Simulation summary

Crystal	Case	Method	Net Bader charge on the adsorbate [e]	Work function change on adsorption [eV]	Highest harmonic wavenumber of the adsorbate [cm-1]
RuF adsorbed on Ru(0001) with an O precoverage of 11.8 nm⁻²	supercell area of 1.02 nm²	rev-vdW-DF2	0.49	0.01	646